Within r²SCAN, NaNi$_{2}$Bi$_{2}$ (space group P-3m1) (NSP calculation) is found to have a theoretical band gap of 0.0 eV.
Within r²SCAN+rVV10, LiSO3F (space group C2/m) is found to have a net magnetization of 0.0 Bohr magnetons per atom.
Within r²SCAN, Ta$_{2}$Os (space group I4/mmm) is found to have a volumetric mass density of 18.41 g cm⁻³, a formation energy ΔE$_{cp}$ relative to the most competing phases of 24 meV atom⁻¹, an E$_{coh}$ of 8.36 eV/atom and a total density of states (TDOS) at E$_{F}$ of 0.58 per eV per atom.
Within r²SCAN+rVV10, NH$_{4}$NaI$_{2}$ (space group P-42m) is found to have an average volume per atom of 18 Å³/atom.
SrHgCl (space group P4/nmm) was studied in r²SCAN+rVV10, where its average volume per atom equals 27 Å³/atom.
NaZn3BO5 (space group P1) was studied in r²SCAN, where its hole effective mass in the heaviest direction equals 9.16 m₀, its splitting between the top two valence bands at the VBM equals 0.20 eV, its smallest vertical gap to the next band up among states near the conduction band edge equals 4.19 eV and its smallest energy separation to the next band among states near the valence band maximum equals 0.02 eV.
thoreaulite (SnTa$_{2}$O$_{6}$) was studied in r²SCAN, where its static relative permittivity equals 59.
BiF3 (space group R-3) was studied in r²SCAN, where its electronic part of the relative permittivity (ε$_{el}$) equals 3.08.
KZn(SO4)Cl (space group P21) was studied in r²SCAN, where its net magnetization equals 0.0 Bohr magnetons per atom.
CsLaO2 (space group P63/mmc) was studied in DD-r²SCANH with spin-orbit coupling, where its theoretical band gap equals 5.3 eV.
Ti2CCl2 (space group P-3m1) was studied in r²SCAN+rVV10, for the best-conducting or the mean polarisation, where its energy of the lowest-lying plasmon mode for the most conducting or the mean polarization equals 5.70 eV.
BaRh2B2 (space group I4/mmm) was studied in PBEsol, where its formation enthalpy equals -0.5 eV/atom.
Within r²SCAN, Cs$_{2}$TlBiCl$_{6}$ (space group R-3) is found to have an electronic part of the relative permittivity (ε$_{el}$) of 3.45.
Within r²SCAN, LiMg3S3Cl (space group P4/mmm) is found to have an average volume per atom of 17 Å³/atom.
Within r²SCAN, MgAl2HfN4 (space group R3m) is found to have a net magnetization of 0.0 Bohr magnetons per atom.
LuSBr (space group Pmmn) was studied in r²SCAN+rVV10, where its volumetric mass density equals 5.77 g cm⁻³, its formation energy ΔE$_{cp}$ relative to the most competing phases equals -16 meV atom⁻¹ and its E$_{coh}$ equals 5.28 eV/atom. Experimentally, it has a density of 5.67 g/cm³ (FeOCl type, X-ray density).
Within r²SCAN+rVV10, Ca$_{2}$BiN (space group Cmcm) is found to have an average volume per atom of 23 Å³/atom.
Within HSE06, CaInBr$_{3}$ (space group Cmcm) is found to have a theoretical band gap of 3.8 eV.
Ba$_{4}$Nb$_{7}$O$_{15}$ (space group P4/mmm) was studied in r²SCAN, from the optical spectrum, where its ω$_{p}$,intra equals 3.37 eV.
delafossite copper gallium oxide (space group R-3m) was studied in r²SCAN+rVV10 with independent particles and HSE06's gap, where absorption reaches 1 per μm (remark: by direct transitions alone, 1.93 eV above the indirect gap), where its absorption onset (α = 1 μm⁻¹) equals 4.43 eV.
Within PBE, Nb$_{5}$Mo$_{2}$Re (space group P4/mmm) is found to have a net magnetization of 0.0 Bohr magnetons per atom.
scandium monoselenide (ScSe) (space group P6$_{3}$/mmc) was studied in PBEsol, where its square-wire resistivity ρ (w = 8 nm, T = 300 K) equals 37.0 μΩ cm.
diiron silicide (Fe$_{2}$Si) (space group P-3m1) was studied in r²SCAN, where its theoretical band gap equals 0.0 eV.
diiron nitride (Fe$_{2}$N) (space group P-1) was studied in r²SCAN, where its volumetric mass density equals 6.81 g cm⁻³, its formation energy ΔE$_{cp}$ relative to the most competing phases equals 82 meV atom⁻¹, its E$_{coh}$ equals 4.73 eV/atom and its total density of states (TDOS) at E$_{F}$ equals 0.47 per eV per atom. Experiment gives Fe2N (phase not stated) a density of 7.08 g/cm³ (X-ray density).
PdCu2Cd (space group P4/mmm) was studied in r²SCAN, where its volumetric mass density equals 10.05 g cm⁻³, its E$_{coh}$ equals 3.39 eV/atom and its total density of states (TDOS) at E$_{F}$ equals 0.228 per eV per atom.
SrPt2Cd2 (space group P4/mmm) was studied in r²SCAN, where its average volume per atom equals 23 Å³/atom.
Within r²SCAN, SrPdGa (space group Pnma) is found to have a net magnetization of 0.0 Bohr magnetons per atom.
Li$_{7}$Ti$_{2}$Al$_{3}$ (space group P4mm) was studied in r²SCAN, where its average volume per atom equals 17 Å³/atom.
Within time-dependent LDA, AtCl$_{4}$ (space group I4$_{1}$/amd) is found to have a position of the main maximum of −Im(1/ε) in TD-DFT of 20.4 eV.
Within r²SCAN+rVV10, α-ZrI2 (space group P21/m) is found to have a 300 K lattice thermal conductivity (LTC) in the lowest-κ direction from r2SCAN Boltzmann transport calculations of 0.68 W/m-K, a Wigner coherence term as a fraction of the total lattice thermal conductivity at 300 K (r2SCAN, Boltzmann transport) of 1 %, a mode-averaged phonon linewidth normalized by frequency at 300 K in r2SCAN with van der Waals corrections of 1.1 %, a maximum-to-minimum directional phonon thermal conductivity ratio at 300 K from vdW-corrected r²SCAN of 11.5, a phonon MFP at 50% of cumulative κ$_{L}$ at 300 K from the Boltzmann transport equation with r2SCAN of 46.9 nm and an isotopically pure average lattice thermal conductivity at 300 K (r2SCAN, BTE) of 4.65 W/m-K.
MgHf2S4 (space group C2/m) was studied in r²SCAN, where its average volume per atom equals 20 Å³/atom.
Within PBEsol, Au2TlPb2Sn (space group P-4m2) is found to have an average volume per atom of 26 Å³/atom.